Calculations on LiF (Fm-3m) (in tension along [110], other stresses relaxed) with RPBE (remark: past the first instability in r2SCAN) yield a σ_true at 15% tensile strain of 7.92 GPa, a σ_true at 17.5% tensile strain of 8.26 GPa, a σ_true at 20% tensile strain of 8.44 GPa, a σ_true at 22.5% tensile strain of 8.46 GPa, a σ_true at 25% tensile strain of 8.37 GPa and a σ_true at 27.5% tensile strain of 8.17 GPa. With r2SCAN, we obtain for ZrC (Fm-3m) (in tension along [110], other stresses relaxed) (remark: past the first instability in r2SCAN) a σ_true at 30% tensile strain of 54.2 GPa, a σ_true at 32.5% tensile strain of 54.0 GPa, a σ_true at 35% tensile strain of 53.2 GPa and a σ_true at 37.5% tensile strain of 51.8 GPa. With PBEsol, we obtain for an ordered alloy with Si on 1 of 16 Ge sites in Ge (Fd-3m) (neutral Ge15Si cell of symmetry R3m, in tension along [111], other stresses relaxed) a σ_true at 15% tensile strain of 13.6 GPa, a σ_true at 16.2% tensile strain of 13.8 GPa, a σ_true at 17.5% tensile strain of 14.0 GPa, a σ_true at 20% tensile strain of 13.8 GPa and a σ_true at 22.5% tensile strain of 13.5 GPa. With PBEsol, we obtain for NiSi2 (Fm-3m) (fluorite-type structure, in tension along [110], other stresses relaxed) a σ_true at 1% tensile strain of 1.37 GPa, a σ_true at 2.5% tensile strain of 3.27 GPa, a σ_true at 5% tensile strain of 6.04 GPa, a σ_true at 7.5% tensile strain of 8.95 GPa, a σ_true at 10% tensile strain of 12.3 GPa and a σ_true at 12.5% tensile strain of 15.4 GPa. With RPBE, we obtain for ZrO2 (P21/c) (baddeleyite structure, axes a < b < c, β = 99°, in tension along [001], other stresses relaxed) a σ_true at 1% tensile strain of 2.12 GPa, a σ_true at 2.5% tensile strain of 5.20 GPa, a σ_true at 3.8% tensile strain of 7.15 GPa, a σ_true at 4.4% tensile strain of 7.89 GPa, a σ_true at 4.7% tensile strain of 8.16 GPa and a σ_true at 5% tensile strain of 7.90 GPa. Calculations on CoSi (P213) (B20 structure, in tension along [110], other stresses relaxed) with PBEsol yield a σ_true at 1% tensile strain of 3.12 GPa, a σ_true at 2.5% tensile strain of 7.49 GPa, a σ_true at 5% tensile strain of 13.8 GPa, a σ_true at 7.5% tensile strain of 18.8 GPa, a σ_true at 10% tensile strain of 22.9 GPa and a σ_true at 12.5% tensile strain of 25.6 GPa. Calculations on Al2Pt (Fm-3m) (fluorite-type structure, in tension along [221], other stresses relaxed) with r2SCAN (remark: past the first instability in r2SCAN) yield a σ_true at 25% tensile strain of 19.3 GPa, a σ_true at 27.5% tensile strain of 19.9 GPa, a σ_true at 30% tensile strain of 20.0 GPa and a σ_true at 32.5% tensile strain of 19.3 GPa. Calculations on GaSb (F-43m) (in uniaxial strain normal to (111), lateral lattice held) with r2SCAN yield a σ_true at 18% tensile strain of 9.33 GPa. With r2SCAN, we obtain for NbN (Fm-3m) (under a constant hydrostatic tension of 2 GPa, in tension along [100], other stresses relaxed, stress and strain counted from the hydrostatic state) (remark: in r2SCAN the structure is unstable, or nearly so, even before it's strained) a σ_true at 1% tensile strain of 5.85 GPa, a σ_true at 2.5% tensile strain of 12.9 GPa, a σ_true at 5% tensile strain of 21.3 GPa, a σ_true at 7.5% tensile strain of 25.7 GPa, a σ_true at 10% tensile strain of 28.3 GPa and a σ_true at 12.5% tensile strain of 28.8 GPa. Calculations on an ordered alloy with gallium at a site fraction x = 1/8 on the indium sublattice of InP (F-43m) (neutral In7GaP8 cell of symmetry F-43m, in tension along [111], other stresses relaxed) with r2SCAN yield a σ_true at 1% tensile strain of 1.17 GPa, a σ_true at 2.5% tensile strain of 2.89 GPa, a σ_true at 5% tensile strain of 5.62 GPa, a σ_true at 7.5% tensile strain of 8.10 GPa, a σ_true at 10% tensile strain of 10.2 GPa and a σ_true at 12.5% tensile strain of 11.7 GPa. With PBEsol, we obtain for an ordered alloy with zirconium at a site fraction x = 1/16 on the ruthenium sublattice of Ru (P63/mmc) (neutral Ru15Zr cell of symmetry P-6m2, in tension along [0001], other stresses relaxed) a σ_true at 15% tensile strain of 35.3 GPa and a σ_true at 17.5% tensile strain of 34.2 GPa. Calculations on Ga2O3 (R-3c) (corundum-type structure, in tension along [2-1-10], other stresses relaxed) with RPBE yield a σ_true at 10.6% tensile strain of 17.6 GPa. Calculations on TiAl (P4/mmm) (L10 structure, under a constant hydrostatic tension of 2 GPa, in tension along [001], other stresses relaxed, stress and strain counted from the hydrostatic state) with PBEsol (remark: past the first instability in r2SCAN) yield a σ_true at 5% tensile strain of 5.71 GPa, a σ_true at 7.5% tensile strain of 8.41 GPa, a σ_true at 10% tensile strain of 11.0 GPa, a σ_true at 12.5% tensile strain of 13.8 GPa, a σ_true at 15% tensile strain of 16.5 GPa and a σ_true at 17.5% tensile strain of 19.1 GPa. With RPBE, we obtain for In2O3 (Ia-3) (bixbyite-type structure, in tension along [111], other stresses relaxed) a σ_true at 11.1% tensile strain of 9.89 GPa, a σ_true at 12.5% tensile strain of 9.67 GPa and a σ_true at 15% tensile strain of 8.89 GPa. With RPBE, we obtain for an ordered alloy with platinum at a site fraction x = 1/16 on the copper sublattice of Cu (Fm-3m) (neutral Cu15Pt cell of symmetry Im-3m, in tension along [110], other stresses relaxed) a σ_true at 1% tensile strain of 1.18 GPa, a σ_true at 2.5% tensile strain of 2.62 GPa, a σ_true at 5% tensile strain of 4.06 GPa, a σ_true at 6.2% tensile strain of 4.44 GPa, a σ_true at 7.5% tensile strain of 4.55 GPa and a σ_true at 8.8% tensile strain of 4.51 GPa. With PBEsol, we obtain for AlP (F-43m) (in tension along [111], other stresses relaxed) a σ_true at 1% tensile strain of 1.46 GPa, a σ_true at 2.5% tensile strain of 3.62 GPa, a σ_true at 5% tensile strain of 7.11 GPa, a σ_true at 7.5% tensile strain of 10.4 GPa, a σ_true at 10% tensile strain of 13.2 GPa and a σ_true at 12.5% tensile strain of 15.5 GPa. With r2SCAN, we obtain for Si2N2O (Cmc21) (sinoite structure, axes c < b < a, in tension along [001], other stresses relaxed) a σ_true at 15% tensile strain of 43.4 GPa, a σ_true at 17.5% tensile strain of 47.3 GPa, a σ_true at 20% tensile strain of 48.8 GPa, a σ_true at 22.5% tensile strain of 47.9 GPa and a σ_true at 25% tensile strain of 44.3 GPa. Calculations on Pt (Fm-3m) (in tension along [100], other stresses relaxed) with PBEsol (remark: sensitive to the electronic smearing; past the first instability in r2SCAN) yield a σ_true at 22.5% tensile strain of 29.9 GPa, a σ_true at 25% tensile strain of 31.1 GPa, a σ_true at 27.5% tensile strain of 31.9 GPa, a σ_true at 30% tensile strain of 32.3 GPa, a σ_true at 32.5% tensile strain of 32.4 GPa and a σ_true at 35% tensile strain of 32.2 GPa. Calculations on Al3Sc (Pm-3m) (L12 structure, in tension along [221], other stresses relaxed) with r2SCAN yield a σ_true at 1% tensile strain of 1.91 GPa, a σ_true at 2.5% tensile strain of 4.46 GPa, a σ_true at 5% tensile strain of 7.83 GPa, a σ_true at 7.5% tensile strain of 10.1 GPa, a σ_true at 10% tensile strain of 10.9 GPa and a σ_true at 12.5% tensile strain of 11.6 GPa. With PBEsol, we obtain for BaF2 (Fm-3m) (fluorite-type structure, in tension along [100], other stresses relaxed) (remark: past the first instability in r2SCAN) a σ_true at 47.5% tensile strain of 29.3 GPa, a σ_true at 50% tensile strain of 29.4 GPa, a σ_true at 52.5% tensile strain of 29.4 GPa, a σ_true at 55% tensile strain of 29.1 GPa and a σ_true at 57.5% tensile strain of 28.7 GPa. Calculations on an ordered alloy with indium at a site fraction x = 1/16 on the tungsten sublattice of W (Im-3m) (neutral W15In cell of symmetry Pm-3m, in tension along [100], other stresses relaxed) with r2SCAN yield a σ_true at 15% tensile strain of 24.3 GPa, a σ_true at 17.5% tensile strain of 24.5 GPa, a σ_true at 18.1% tensile strain of 24.5 GPa, a σ_true at 18.8% tensile strain of 24.3 GPa, a σ_true at 19.4% tensile strain of 23.7 GPa and a σ_true at 20% tensile strain of 22.4 GPa. Calculations on Co (P63/mmc) (in uniaxial strain normal to (0001), lateral lattice held) with r2SCAN yield a σ_true at 1.2% tensile strain of 4.46 GPa, a σ_true at 3% tensile strain of 10.6 GPa, a σ_true at 6% tensile strain of 18.7 GPa and a σ_true at 9% tensile strain of 24.6 GPa. Calculations on Pd2Si (P-62m) (Fe2P-type structure, in tension along [2-1-10], other stresses relaxed) with PBEsol yield a σ_true at 1% tensile strain of 1.11 GPa, a σ_true at 2.5% tensile strain of 2.53 GPa, a σ_true at 5% tensile strain of 4.26 GPa, a σ_true at 7.5% tensile strain of 5.48 GPa, a σ_true at 10% tensile strain of 6.52 GPa and a σ_true at 11.2% tensile strain of 6.77 GPa. With RPBE, we obtain for WC (P-6m2) (WC-type structure, under a constant hydrostatic tension of 2 GPa, in tension along [2-1-10], other stresses relaxed, stress and strain counted from the hydrostatic state) a σ_true at 15% tensile strain of 53.1 GPa, a σ_true at 17.5% tensile strain of 56.8 GPa, a σ_true at 20% tensile strain of 59.4 GPa, a σ_true at 22.5% tensile strain of 61.0 GPa, a σ_true at 25% tensile strain of 61.2 GPa and a σ_true at 27.5% tensile strain of 61.0 GPa.